{"formula": "wurtzite InAs (10-10) surface", "sg": "P63mc", "case": "3.7 Å film", "xc": "DFT-PBEsol", "mean distance to the nearest neighbour [Å]": 2.600, "distance between the film's outermost nuclei [Å]": 2.023, "shortest distance between two atoms [Å]": 2.600}
{"formula": "TiZrN2Cl2", "sg": "Pmm2", "case": "two-dimensional (2D) nanosheet, 3 layers", "xc": "PBE+D3(BJ)", "mean distance to the nearest neighbour [Å]": 2.210, "height between the outermost atoms [Å]": 21.34, "mean spacing of the layers [Å]": 7.941}
{"formula": "TiSeTe", "sg": "P3m1", "case": "two-dimensional (2D) nanosheet, 3 layers", "xc": "PBE+D3(BJ)", "mean distance to the nearest neighbour [Å]": 2.608, "height between the outermost atoms [Å]": 15.80, "mean spacing of the layers [Å]": 6.243}
{"formula": "SnPbS2", "sg": "P21/m", "case": "two-dimensional (2D) nanosheet, 2 layers", "xc": "rev-vdW-DF2", "mean distance to the nearest neighbour [Å]": 2.661, "height between the outermost atoms [Å]": 8.599, "mean spacing of the layers [Å]": 5.657}
{"formula": "Ge3C (11-20) surface", "sg": "P63mc", "case": "5.5 Å film", "xc": "DFT-PBE", "mean distance to the nearest neighbour [Å]": 2.109, "distance between the film's outermost nuclei [Å]": 4.820, "shortest distance between two atoms [Å]": 1.922}
{"formula": "InZnNiSb (11-20) surface", "sg": "P3m1", "case": "4.2 Å film", "xc": "DFT-PBE", "mean distance to the nearest neighbour [Å]": 2.518, "distance between the film's outermost nuclei [Å]": 3.228, "shortest distance between two atoms [Å]": 2.485}
{"formula": "NiSi2", "sg": "Fm-3m", "case": "(110) surface, 11.4 Å film", "xc": "DFT-PBEsol", "mean distance to the nearest neighbour [Å]": 2.296, "distance between the film's outermost nuclei [Å]": 9.549, "shortest distance between two atoms [Å]": 2.254}
{"formula": "PbS", "case": "(001)-oriented film, about 15 Å thick, with Sn for the outermost Pb", "xc": "DFT (LDA)", "mean distance to the nearest neighbour [Å]": 2.740, "height between the outermost atoms [Å]": 11.41, "distance from a replaced site to the nearest atom of the rest of the film [Å]": 2.658}